* 4H-SiC in P63mc, Si on C's site next to interstitial O, 4H polytype, charge +1, spin 1/2, on the quasi-cubic site of C, about C1 symmetry, nucleus: C with 4 Si at 1.87 to 1.89 Å, 5.91 Å from the atom with the most spin: r²SCAN on HSE06 geometries (remark: this charge is never the stable one) Voronoi spin population of the atom 0.026 electrons
* hafnon (HfO4Si), Hf vacancy paired with F replacing O (V_{Hf}–F_{O}), charge 0, spin 1/2, about C1 symmetry, nucleus: Hf with 8 O at 2.11 to 2.27 Å, 4.59 Å from the atom with the most spin: HSE06 (remark: this charge is never the stable one) Voronoi spin population of the atom -0.001 electrons, d-orbital spin population in the atom's PAW sphere -0.001 electrons